First-principles data

## InAgGeSe4 (I-4), +1.5% strain applied along the [001] axis
AM05 results
theoretical band gap: 0.8 eV
experiment: unstrained InAgGeSe4 (tetragonal): band gap = 1.58 eV

## PbSrNa2I6 (R3)
HSE06 results
theoretical band gap: 4.2 eV